Simulation summary

With r²SCAN, we obtain for an O atom (neighbours Ga at 1.87 Å (which has 4 O), Zn at 1.94 Å (3 O), In at 2.11 Å (4 O); 2.48 Å from the defect) at an O vacancy holding one H (charge 0; as H on metal; the missing O was bonded to 2 In and 2 Zn; nearest metals Zn at 1.7 Å, Zn at 1.7 Å, In at 2.7 Å, Ga at 3.0 Å and In at 3.2 Å) in a-InGaZnO4 model prepared by cooling at 270 K/ps (remark: not checked against measurements; a learned potential made the glass; the structure isn't a minimum in HSE06; it may ionize in a larger cell; this form is never the stable one in HSE06) an isotropic component of the ¹⁷O hyperfine tensor of -49.0 MHz, a smallest-magnitude principal value of the ¹⁷O hyperfine tensor of -36.5 MHz, an oxygen-17 principal hyperfine parameter A of intermediate magnitude of -36.8 MHz and a ¹⁷O hyperfine coupling Azz (largest-magnitude principal value) of -73.7 MHz. With r²SCAN, we obtain for an O atom (neighbours Ga at 1.87 Å (which has 4 O), Zn at 2.01 Å (5 O), In at 2.14 Å (4 O); 5.27 Å from the defect) at an O vacancy holding one H (charge 0; as H on metal; the missing O was bonded to 2 Ga and 1 Zn; nearest metals Ga at 1.9 Å, Zn at 1.9 Å, Ga at 2.5 Å, Ga at 3.2 Å and In at 3.4 Å) in In-Ga-Zn oxide (amorphous, 1:3:2 metal atomic ratio) (remark: not checked against measurements; a learned potential made the glass; this form is never the stable one in HSE06) an isotropic component of the ¹⁷O hyperfine tensor of -107 MHz, a smallest-magnitude principal value of the ¹⁷O hyperfine tensor of -89.0 MHz, an oxygen-17 principal hyperfine parameter A of intermediate magnitude of -89.0 MHz and a ¹⁷O hyperfine coupling Azz (largest-magnitude principal value) of -142 MHz. Calculations on an O atom (neighbours Ga at 1.85 Å (which has 4 O), Zn at 1.94 Å (4 O), In at 2.21 Å (6 O); H at 2.11 Å; 2.11 Å from the defect) at interstitial H (charge 0; as H on metal; nearest metals Zn at 1.8 Å, Ga at 2.2 Å, In at 3.2 Å, In at 3.3 Å and Ga at 3.3 Å) in In-Ga-Zn oxide (amorphous, 1:2:1 metal atomic ratio) with r²SCAN (remark: a learned potential made the glass; the structure isn't a minimum in HSE06; this form is never the stable one in HSE06) yield an isotropic component of the ¹⁷O hyperfine tensor of -78.0 MHz, a smallest-magnitude principal value of the ¹⁷O hyperfine tensor of -44.0 MHz, an oxygen-17 principal hyperfine parameter A of intermediate magnitude of -44.0 MHz and a ¹⁷O hyperfine coupling Azz (largest-magnitude principal value) of -147 MHz. With r²SCAN, we obtain for an O atom (neighbours Ga at 1.84 Å (which has 3 O), In at 2.21 Å (6 O), In at 2.23 Å (5 O); 2.9 Å from the defect) at an O vacancy (charge +1; the missing O was bonded to 1 In, 1 Ga and 1 Zn; nearest metals Ga at 1.6 Å, In at 2.3 Å, Zn at 2.6 Å, Ga at 3.4 Å and Zn at 3.5 Å) in In-Ga-Zn oxide (amorphous, 2:1:1 metal atomic ratio) (remark: not checked against measurements; a learned potential made the glass; this form is never the stable one in HSE06) an isotropic component of the ¹⁷O hyperfine tensor of -35.9 MHz, a smallest-magnitude principal value of the ¹⁷O hyperfine tensor of -24.5 MHz, an oxygen-17 principal hyperfine parameter A of intermediate magnitude of -24.9 MHz and a ¹⁷O hyperfine coupling Azz (largest-magnitude principal value) of -58.3 MHz. With HSE06 on r2SCAN geometries, we obtain for an O atom (neighbours Ga at 1.87 Å (which has 4 O), Ga at 1.94 Å (4 O), Ga at 2.22 Å (6 O); H at 1.86 Å; 1.86 Å from the defect) with the most spin in its sphere at interstitial H (charge 0; as H on metal; nearest metals Ga at 1.8 Å, Ga at 2.3 Å, Ga at 2.7 Å, Ga at 3.0 Å and Ga at 3.0 Å) in a-Ga2O3 (remark: a learned potential made the glass; this form is never the stable one in HSE06) an isotropic component of the ¹⁷O hyperfine tensor of -88.0 MHz, a smallest-magnitude principal value of the ¹⁷O hyperfine tensor of -24.0 MHz, an oxygen-17 principal hyperfine parameter A of intermediate magnitude of -25.0 MHz and a ¹⁷O hyperfine coupling Azz (largest-magnitude principal value) of -214 MHz. With HSE06 on r2SCAN geometries, we obtain for an O atom (neighbours Ga at 1.83 Å (which has 4 O), Ga at 1.96 Å (4 O), Ga at 2.00 Å (5 O); 2.84 Å from the defect) at an O vacancy (charge +1; the missing O was bonded to 1 In and 2 Ga; nearest metals Ga at 1.9 Å, In at 2.6 Å, Ga at 2.8 Å, In at 3.2 Å and Ga at 3.5 Å) in In-Ga-Zn oxide (amorphous, 2:3:1 metal atomic ratio) (remark: not checked against measurements; a learned potential made the glass; it may ionize in a larger cell; this form is never the stable one in HSE06) an isotropic component of the ¹⁷O hyperfine tensor of -87.0 MHz, a smallest-magnitude principal value of the ¹⁷O hyperfine tensor of -79.0 MHz, an oxygen-17 principal hyperfine parameter A of intermediate magnitude of -79.0 MHz and a ¹⁷O hyperfine coupling Azz (largest-magnitude principal value) of -101 MHz. Calculations on an O atom (neighbours Ga at 1.89 Å (which has 5 O), Ga at 2.00 Å (6 O), In at 2.12 Å (4 O), Ga at 2.25 Å (6 O); 4.35 Å from the defect) at an O vacancy holding one H (charge 0; as H on metal; the missing O was bonded to 3 Ga; nearest metals Ga at 1.8 Å, Ga at 1.9 Å, Ga at 2.2 Å, Ga at 3.3 Å and In at 3.9 Å) in amorphous In-Ga mixed oxide with a molar In-to-Ga ratio of 1:5 with LAK on r2SCAN geometries (remark: not checked against measurements; a learned potential made the glass; the structure isn't a minimum in HSE06; this form is never the stable one in HSE06) yield an isotropic component of the ¹⁷O hyperfine tensor of -88.0 MHz, a smallest-magnitude principal value of the ¹⁷O hyperfine tensor of -71.0 MHz, an oxygen-17 principal hyperfine parameter A of intermediate magnitude of -71.0 MHz and a ¹⁷O hyperfine coupling Azz (largest-magnitude principal value) of -123 MHz. Calculations on an O atom (neighbours In at 2.09 Å (which has 3 O), In at 2.12 Å (6 O), In at 2.14 Å (5 O); 2.69 Å from the defect) at an O vacancy (charge +1; the missing O was bonded to 3 In; nearest metals In at 1.9 Å, In at 2.1 Å, In at 2.3 Å, In at 3.4 Å and In at 3.4 Å) in amorphous In-Ga oxide (In:Ga = 2:1) with LAK on r2SCAN geometries (remark: not checked against measurements; a learned potential made the glass; this form is never the stable one in HSE06) yield an isotropic component of the ¹⁷O hyperfine tensor of -56.0 MHz, a smallest-magnitude principal value of the ¹⁷O hyperfine tensor of -46.9 MHz, an oxygen-17 principal hyperfine parameter A of intermediate magnitude of -47.3 MHz and a ¹⁷O hyperfine coupling Azz (largest-magnitude principal value) of -73.9 MHz. Calculations on an O atom (neighbours Ga at 1.86 Å (which has 3 O), Ga at 1.88 Å (4 O), Zn at 1.97 Å (4 O); 2.98 Å from the defect) at an O vacancy (charge +1; the missing O was bonded to 2 Ga and 1 Zn; nearest metals Ga at 1.5 Å, Zn at 2.3 Å, Ga at 2.4 Å, Ga at 3.0 Å and Zn at 3.5 Å) in amorphous Ga-Zn mixed oxide with a molar Ga-to-Zn ratio of 5:1 with HSE06 on r2SCAN geometries (remark: not checked against measurements; a learned potential made the glass; this form is never the stable one in HSE06) yield an isotropic component of the ¹⁷O hyperfine tensor of -55.3 MHz, a smallest-magnitude principal value of the ¹⁷O hyperfine tensor of -46.8 MHz, an oxygen-17 principal hyperfine parameter A of intermediate magnitude of -47.4 MHz and a ¹⁷O hyperfine coupling Azz (largest-magnitude principal value) of -71.7 MHz. With HSE06 on r2SCAN geometries, we obtain for an O atom (neighbours Zn at 1.93 Å (which has 3 O), Zn at 2.02 Å (4 O), Zn at 2.05 Å (4 O), In at 2.09 Å (5 O); 2.41 Å from the defect) at interstitial H (charge 0; as H on metal; nearest metals Zn at 1.7 Å, Zn at 1.8 Å, Zn at 2.5 Å, Zn at 2.8 Å and Zn at 2.8 Å) in amorphous In-Zn mixed oxide with a molar In-to-Zn ratio of 1:3 (remark: a learned potential made the glass; the structure isn't a minimum in HSE06; this form is never the stable one in HSE06) an isotropic component of the ¹⁷O hyperfine tensor of -18.9 MHz, a smallest-magnitude principal value of the ¹⁷O hyperfine tensor of -4.9 MHz, an oxygen-17 principal hyperfine parameter A of intermediate magnitude of -5.0 MHz and a ¹⁷O hyperfine coupling Azz (largest-magnitude principal value) of -46.9 MHz. With LAK on r2SCAN geometries, we obtain for an O atom (neighbours Zn at 1.93 Å (which has 3 O), Zn at 2.03 Å (4 O), Zn at 2.07 Å (3 O), Zn at 2.14 Å (4 O); 3.1 Å from the defect) at an O vacancy holding one H (charge 0; as H on metal; the missing O was bonded to 4 Zn; nearest metals Zn at 1.7 Å, Zn at 2.1 Å, Zn at 2.2 Å, Zn at 2.7 Å and Ga at 3.2 Å) in amorphous Ga-Zn mixed oxide with a molar Ga-to-Zn ratio of 1:5 (remark: not checked against measurements; a learned potential made the glass; it may ionize in a larger cell; this form is never the stable one in HSE06) an isotropic component of the ¹⁷O hyperfine tensor of -119 MHz, a smallest-magnitude principal value of the ¹⁷O hyperfine tensor of -112 MHz, an oxygen-17 principal hyperfine parameter A of intermediate magnitude of -113 MHz and a ¹⁷O hyperfine coupling Azz (largest-magnitude principal value) of -132 MHz. With r²SCAN, we obtain for an O atom (neighbours Zn at 1.95 Å (which has 4 O), Zn at 1.98 Å (4 O), Zn at 2.02 Å (4 O), Zn at 2.03 Å (4 O); 2.31 Å from the defect) at interstitial H (charge 0; as H on metal; nearest metals Zn at 1.7 Å, Zn at 1.7 Å, Zn at 2.4 Å, Zn at 2.7 Å and Zn at 2.8 Å) in amorphous In-Zn oxide (In:Zn = 1:5) (remark: a learned potential made the glass; this form is never the stable one in HSE06) an isotropic component of the ¹⁷O hyperfine tensor of -45.0 MHz, a smallest-magnitude principal value of the ¹⁷O hyperfine tensor of -18.0 MHz, an oxygen-17 principal hyperfine parameter A of intermediate magnitude of -18.0 MHz and a ¹⁷O hyperfine coupling Azz (largest-magnitude principal value) of -98.0 MHz. Calculations on an O atom (neighbours Ga at 1.84 Å (which has 4 O), Ga at 1.88 Å (3 O), Zn at 1.99 Å (4 O); 2.9 Å from the defect) at an O vacancy (charge +1; the missing O was bonded to 2 Ga and 1 Zn; nearest metals Ga at 1.7 Å, Ga at 2.2 Å, Ga at 3.1 Å, Zn at 3.3 Å and Zn at 3.4 Å) in amorphous In-Ga-Zn oxide (In:Ga:Zn = 1:1:2) with r²SCAN (remark: not checked against measurements; a learned potential made the glass; this form is never the stable one in HSE06) yield an isotropic component of the ¹⁷O hyperfine tensor of -102 MHz, a smallest-magnitude principal value of the ¹⁷O hyperfine tensor of -90.0 MHz, an oxygen-17 principal hyperfine parameter A of intermediate magnitude of -91.0 MHz and a ¹⁷O hyperfine coupling Azz (largest-magnitude principal value) of -125 MHz. With HSE06 on r2SCAN geometries, we obtain for an O atom (neighbours Zn at 2.02 Å (which has 5 O), In at 2.13 Å (5 O), In at 2.17 Å (6 O), In at 2.18 Å (6 O); 2.68 Å from the defect) at interstitial H (charge 0; as H on metal; nearest metals In at 2.0 Å, In at 2.1 Å, Zn at 3.1 Å, In at 3.2 Å and In at 3.5 Å) in amorphous In-Zn oxide (In:Zn = 5:1) (remark: a learned potential made the glass; the structure isn't a minimum in HSE06; this form is never the stable one in HSE06) an isotropic component of the ¹⁷O hyperfine tensor of -9.5 MHz, a smallest-magnitude principal value of the ¹⁷O hyperfine tensor of 0.2 MHz, an oxygen-17 principal hyperfine parameter A of intermediate magnitude of 0.3 MHz and a ¹⁷O hyperfine coupling Azz (largest-magnitude principal value) of -29.0 MHz. Calculations on an O atom (neighbours Ga at 1.86 Å (which has 4 O), Ga at 1.91 Å (3 O), Zn at 1.92 Å (4 O); 3.08 Å from the defect) at an O vacancy holding one H (charge 0; as H on metal; the missing O was bonded to 1 Ga and 3 Zn; nearest metals Ga at 1.8 Å, Zn at 1.9 Å, Zn at 2.4 Å, Zn at 2.7 Å and Ga at 2.9 Å) in amorphous In-Ga-Zn oxide (In:Ga:Zn = 1:3:6) with r²SCAN (remark: not checked against measurements; a learned potential made the glass; it may ionize in a larger cell; this form is never the stable one in HSE06) yield an isotropic component of the ¹⁷O hyperfine tensor of -119 MHz, a smallest-magnitude principal value of the ¹⁷O hyperfine tensor of -105 MHz, an oxygen-17 principal hyperfine parameter A of intermediate magnitude of -106 MHz and a ¹⁷O hyperfine coupling Azz (largest-magnitude principal value) of -145 MHz. Calculations on an O atom (neighbours Zn at 1.99 Å (which has 4 O), Zn at 2.01 Å (4 O), In at 2.13 Å (6 O), In at 2.24 Å (5 O); 3.48 Å from the defect) at an O vacancy holding one H (charge 0; as H on metal; the missing O was bonded to 2 In, 1 Ga and 1 Zn; nearest metals In at 1.7 Å, In at 1.8 Å, Ga at 2.5 Å, Zn at 2.6 Å and Zn at 3.2 Å) in amorphous In-Ga-Zn oxide (In:Ga:Zn = 2:1:3) with r²SCAN (remark: not checked against measurements; a learned potential made the glass; this form is never the stable one in HSE06) yield an isotropic component of the ¹⁷O hyperfine tensor of -26.4 MHz, a smallest-magnitude principal value of the ¹⁷O hyperfine tensor of -16.8 MHz, an oxygen-17 principal hyperfine parameter A of intermediate magnitude of -16.9 MHz and a ¹⁷O hyperfine coupling Azz (largest-magnitude principal value) of -45.4 MHz.